Crystal & Space group & Functional & Result \\
\hline
Cs3PaSn2S6 & C2/m & r2SCAN+rVV10 & CBM effective mass 13.00 m_0 \\
(NH$_4$)$_2$TiP$_4$O$_{13}$ & P$\bar{1}$, no. 2 & HSE & calculated electronic band gap 4.78 eV \\
Ge$_2$WF$_8$ & P$\bar{1}$, no. 2 & r2SCAN+U+rVV10 & occupation n_2p per F atom 5.6; centre of gravity of the occupied F 2p states with respect to the top of the valence band -5.24 eV \\
Rb2K3WO6 & C2/m & r²SCAN & N(E$_F$) with SOC 0.76 per eV per atom; binding energy per atom relative to free atoms (SOC included) 4.23 eV/atom \\